Computed values

We ran PET-OMat-S+D3(BJ) (machine-learned potential) on a nanosheet of Ga5In3Se8 (remark: doubtful: the cell and its end members may not have kept one structure) and found that its E_mix (reference: InSe and GaSe sheets of the same type) is 12.41 meV/atom.
When a nanosheet of Ga3InSe4 is calculated with PBE+D3(BJ) (remark: doubtful: it includes the strain energy of another functional's geometry), the E_mix (reference: InSe and GaSe sheets of the same type) is 12.23 meV/atom.